- wurtzite Al0.75Sc0.25N doped with 16.7% La on the cation sites, (0001) film at -3% biaxial strain, one quasi-random Al28Sc12La8N48 cell: DFT (LDA) (remark: the same calculation in r2SCAN+rVV10 missed its lab check) in-plane optical dielectric constant (perpendicular to c) 6.30, ε_∞ parallel to c 6.43
- bare amorphous InGaZnO4 substrate, S atom (bonded to H and C, and to Ga of the surface) of intact adsorbed EtSH, coverage 0.86 per nm²: r²SCAN+rVV10 (remark: one small patch, and a learned potential made the glass; at best metastable, as a reacted form is lower) bond length d(S-H) 1.35 angstrom, bond length d(S-C) 1.84 angstrom, sulfur–gallium bond distance to the surface 2.56 angstrom, z coordinate relative to the highest non-hydrogen atom of the slab without adsorbate -0.3 angstrom
- Σ57 (445)[1-10] symmetric tilt grain boundary in CsCl-type IrAl: RPBE (remark: not checked against measurements) GBE (grain boundary energy) 1.412 J m⁻²
- wurtzite Al0.75Sc0.25N with Y on 16.7% of the cation sites, (0001) film at -1% biaxial strain, one quasi-random Al28Sc12Y8N48 cell: DFT-r2SCAN (remark: not checked against measurements) lattice constant a 3.321 angstrom, c 5.143 angstrom
- gaseous MgCp(NHMe): PBE0-D3(BJ) R(Mg-C), central atom-ligand 2.310 angstrom, R(Mg-N), central atom-ligand 1.892 angstrom, intrinsic atomic orbital partial charge on the central magnesium 1.69 e, central-atom Mg charge from Bader charge analysis 1.69 e
- LiRuSn4 (I4/mcm, No. 140), r2SCAN structure: r²SCAN + SOC + Boltzmann transport with a constant relaxation time (remark: the same calculation in r2SCAN missed its lab check on Hall coefficients for a constant mean free path; so anisotropic that a polycrystal's value can lie far from the mean) 295 K ordinary Hall coeff. (low field, B along a, − for electrons, + for holes) 5.32 ×10⁻¹⁰ m³/C, ordinary Hall resistivity per unit field ρ_H/B at 295 K for weak B along c (negative for electron-like conduction) 13.2 ×10⁻¹⁰ m³/C, ordinary R_H at 295 K (low-field limit, directional average, negative if electron-like) 7.96 ×10⁻¹⁰ m³/C
- surface reaction CHCHCC_ads → C2H2_ads + C2_ads over Mo(111): harmonic transition-state theory on optB88-vdW//rev-vdW-DF2 (remark: the same calculation in rev-vdW-DF2 missed its lab check on barriers) 200 °C forward rate constant, log10(k/s⁻¹) 7.4, 300 °C forward rate constant, log10(k/s⁻¹) 8.4, 400 °C forward rate constant, log10(k/s⁻¹) 9.1, log₁₀(k_−1/s⁻¹), reverse step, per site with θ = 1 for each reacting adsorbate, T = 300 °C 2.6
- SiI2 adsorbed on Ni-terminated δ-Ni2Si(100) (axes b < a < c): rev-vdW-DF2 (remark: this method missed its lab check; a bond is so stretched that an adsorbate may be little more than its pieces) adsorbate binding energy (negative = attractive) -3.64 eV, ΔE_f (vs. HI(g), SiH4(g), H2(g)) -3.72 eV
- EtCOOH adsorbed on a free monolayer of MoS2, coverage 0.72 per nm², intact: rev-vdW-DF2//r²SCAN+rVV10 (remark: not checked against measurements) electronic adsorption energy ΔE_ads, exothermic negative -0.36 eV
- amorphous In-Ga-Zn-O (In:Ga:Zn = 2:2:1), Ga atom (bonded to 4 O at 1.80 to 1.89 Å) (the higher in coupling of 2 such), defect-free, quenched sample 2: r²SCAN with semicore states (remark: such values missed their lab check; a learned potential made the glass) nuclear quadrupole coupling constant C_Q of ⁷¹Ga -20.7 MHz
- polar orthorhombic (Pca21) ZrO2 with Ce on 6.25% of the cation sites, (111) film at +2% biaxial strain, one quasi-random Zr30Ce2O64 cell, single domain, axis 1 the long one and 3 along the polarization as counted from fluorite: DFT (LDA) (remark: not checked against measurements) stiffness tensor element c44 77 GPa, stiffness tensor element c55 70 GPa, stiffness tensor element c66 106 GPa
- tetragonal (P42/nmc) Hf0.5Zr0.5O2 with Lu on 6.25% of the cation sites and compensating vacancies on 1.56% of the O sites, stress-free, one quasi-random Hf15Zr15Lu2O63 cell: DFT-r2SCAN (remark: not checked against measurements) calculated electronic band gap (counting any defect levels) 4.55 eV
- RhSi (P213), free-standing 0.84 nm diameter [100] nanowire, 20 atoms per repeat, as Rh10Si10: DFT-r2SCAN Fermi-level DOS per atom 0.412 states/(eV atom)
- α-cristobalite SiO2(101) with 4.9 single silanols per nm², O atom (in C2F3O2; bonded to C; accepting an H bond from O) of the adsorbed product of the step OH* + CF3COOH → O2CCF3* + H2O, coverage 0.61 per nm²: PBEsol ΔSCF on r²SCAN+rVV10 geometries (remark: not checked against measurements; the product may have lower forms) O 1s CLS vs. C-bonded O in gas-phase CF3COOH -0.89 eV
- gas-phase dissociative electron attachment e⁻ + WCp(NO) → WCp + NO⁻: PBE0-D3(BJ)//ωB97X-D3(BJ) (remark: not checked against measurements; a ground state's spin is unsure; a structure keeps a stray imaginary mode) reaction threshold energy from thermochemistry at 0 K 3.73 eV
- amorphous In-Ga-Zn-O (In:Ga:Zn = 5:1:3), In atom (bonded to 5 O; 2.89 Å from the defect) at interstitial H (charge +1; as a hydroxyl; nearest metals Zn at 2.4 Å, In at 2.7 Å, In at 2.9 Å, In at 2.9 Å and In at 2.9 Å): LAK on r²SCAN geometries (remark: such values missed their lab check, which had only other elements; a learned potential made the glass; includes a lasting rearrangement of the glass) ¹¹⁵In NMR quadrupolar coupling parameter C_Q -214 MHz
- CNC(CH2)NC* → CH2CNC* + CN* on CH-precovered Ru(0001) (7.9 CH/nm²), 1.02 nm² cell: optB88-vdW//rev-vdW-DF2 (remark: the same calculation in rev-vdW-DF2 missed its lab check on clean surfaces' barriers; the layer rearranges into a lower form than its reference; the layer has a lower arrangement that the search missed; counts from the reactant's rearranged layer) E_a from the adsorbed reactant 1.21 eV, transition-state energy relative to the separately adsorbed products 1.08 eV
- amorphous In-Ga-Zn-O (In:Ga:Zn = 2:1:1), nearest metal to an H on metal at an O vacancy holding one H (charge +1): LAK ΔSCF on r²SCAN geometries (remark: not checked against measurements; a learned potential made the glass) site-to-site variation (1σ) in the Ga 2p core-level shift across the 7 sites where the atom in question is Ga 0.23 eV
- amorphous Si3N4 with 4.3 NH2 and 4.3 NH per nm², reaction N-H* + Ru(acac)3 → N-Ru(acac)2* + Hacac (Ru(acac)3 = tris(acetylacetonato)ruthenium), 2.33 nm² cell: rev-vdW-DF2//r²SCAN+rVV10 (remark: r2SCAN+rVV10 missed its lab check on barriers; its edge-sharing tetrahedra may be unusually reactive; one patch of a glass that a learned potential made; the slab has a lower form) activation energy E_a referenced to the adsorbed state 1.60 eV, E_TS − E(separated reactants) 0.61 eV
- 3-layer stack of BN in Ab Bc Ab stacking, sites lettered from the bottom, anions in capitals, in an applied vertical field D/ε0, positive upward, atoms held fixed: HSE06 on r²SCAN+rVV10 geometries (remark: not checked against measurements) perpendicular electronic 2D polarizability α_2D/ε_0 (slope of potential step vs. external field) 6.05 angstrom
- amorphous In-Ga-Zn oxide (In:Ga:Zn = 2:1:2), O atom (bonded to 1 In and 3 Zn; 3.14 Å from the defect) at interstitial H (charge -1; as H on metal; nearest metals Zn at 1.7 Å, In at 1.8 Å, In at 2.4 Å, In at 3.1 Å and Zn at 3.6 Å): DFT-r2SCAN (remark: not checked against measurements; a learned potential made the glass; usually not the lowest form at this charge; without the cell's charged background, about 0.2 eV higher per unit of positive charge; with the core hole its sign may differ) O 1s BE shift (initial state only) vs. mean O BE of the defect-free film -0.21 eV, ΔE_B(O 1s, initial state) with respect to the same site in the defect-free cell -0.12 eV
- gaseous GaCl2(OCH2CF3), name: dichloro(2,2,2-trifluoroethoxo)gallium: binary-encounter-Bethe (BEB) theory on Hartree-Fock orbitals with an ωB97M-V threshold (remark: not checked against measurements) total ionisation cross section σ_ion for 12 eV electrons 0.0873 Å², total ionisation cross section σ_ion for 15 eV electrons 1.02 Å², total ionisation cross section σ_ion for 20 eV electrons 3.61 Å², total ionisation cross section σ_ion for 30 eV electrons 8.33 Å², total ionisation cross section σ_ion for 50 eV electrons 13.2 Å², total ionisation cross section σ_ion for 70 eV electrons 14.9 Å²
- a-Si2N2O (NH2: 1.7 nm⁻², OH: 3.4 nm⁻², NH: 3.4 nm⁻²), AsH3 adsorbed, 1.18 nm² cell, gas at 10 Pa: transition-state theory on rev-vdW-DF2//r²SCAN+rVV10 (remark: not checked against measurements; one patch of a glass that a learned potential made; the slab has a lower form) log10 θ_mol,eq (fractional, non-reactive) at 250 °C -8.8
- gas-phase reaction of RhH(CO)3 with SiH2Cl2 giving the oxidative-addition product RhH(SiH2Cl)Cl(CO)3: ωB97X-D3(BJ) reaction entropy change ΔS at 298 K and a pressure of 1 bar -166.6 J/(mol K), ΔZPE of reaction 6.5 kJ/mol
- reaction GaHFCl(g) + e⁻ → GaFCl(g) + H⁻(g): ωB97M-V//ωB97X-D3(BJ) (remark: not checked against measurements) reaction threshold energy from thermochemistry at 0 K 2.56 eV
- CuAl2 (I4/mcm, No. 140), freestanding 1.84-nm-thick (110)-oriented thin film, 17 atomic layers, both faces Al-terminated and cut 1.35 Å above the next Al layer, with 4.9 H atoms/nm² adsorbed in an ordered layer on the top face, 300 K, current along [001], by projection on atomic spheres: DFT-r2SCAN fraction of the ballistic conductance carried by layer 6 from the top (Al) 2.6 %, fraction of the ballistic conductance carried by layer 7 from the top (Cu) 13.4 %, fraction of the ballistic conductance carried by layer 8 from the top (Al) 2.5 %, fraction of the ballistic conductance carried by layer 9 from the top (Al) 5.3 %, fraction of the ballistic conductance carried by layer 10 from the top (Al) 2.7 %, fraction of the ballistic conductance carried by layer 11 from the top (Cu) 13.7 %
- monoclinic (P21/c) HfO2 with Ti on 3.12% of the cation sites, stress-free, one quasi-random Hf31TiO64 cell: r²SCAN+rVV10 (remark: not checked against measurements) arithmetic mean of the Voigt and Reuss bulk moduli 191 GPa, Hill-averaged shear modulus 103 GPa
- Al5W (P6322, No. 182), chlorine incorporated on the aluminum sublattice, the 2d Al site: DFT-PBEsol (remark: not checked against measurements) formation energy relative to the most stable Cl site in the extreme Al-rich limit, where a native defect has zero formation energy 1.38 eV, formation energy relative to the most stable Cl site in the extreme W-rich limit, where a native defect has zero formation energy 0.27 eV, defect formation energy relative to the lowest-energy Cl site, with chemical potentials halfway between their extremes 0.27 eV
- amorphous In-Ga mixed oxide with a molar In-to-Ga ratio of 2:1, O atom (bonded to 2 In and 1 Ga at 1.94 to 2.14 Å), defect-free, quenched sample 1: r²SCAN with semicore states (remark: such values missed their lab check; a learned potential made the glass) C_Q(¹⁷O) 4.09 MHz
- an isolated pair of neutral He and Cl atoms, lowest electronic state found, relative to the separate atoms: scalar-relativistic Hartree-Fock (remark: not checked against measurements) pair interaction energy at an interatomic distance of 0.05 Å 7010.0 eV, pair interaction energy at an interatomic distance of 0.07 Å 4489.2 eV, pair interaction energy at an interatomic distance of 0.1 Å 2683.8 eV, pair interaction energy at an interatomic distance of 0.125 Å 1893.7 eV, pair interaction energy at an interatomic distance of 0.15 Å 1403.7 eV, pair interaction energy at an interatomic distance of 0.2 Å 859.4 eV
- antimony-doped SnO2 (space group P42/mnm) with 4.17% of the tin substituted (1.1×10²¹ dopant atoms/cm³), periodic array of neutral dopants, at the undoped r2SCAN lattice, no spin-orbit coupling: TASK on r²SCAN geometries (remark: not checked against measurements) no. of mobile electrons per dopant atom 1
- delta′-Ti2N (I41/amd, No. 141), r2SCAN structure: HSE06 + Boltzmann transport with a constant relaxation time (remark: the same calculation in r2SCAN missed its lab check on Hall coefficients for a constant mean free path; the mean Hall coefficient's sign depends on the scattering that is assumed) 295 K ordinary Hall coeff. (low field, B along a, − for electrons, + for holes) -2.79 ×10⁻¹⁰ m³/C, ordinary Hall resistivity per unit field ρ_H/B at 295 K for weak B along c (negative for electron-like conduction) -0.437 ×10⁻¹⁰ m³/C, ordinary R_H at 295 K (low-field limit, directional average, negative if electron-like) -2.00 ×10⁻¹⁰ m³/C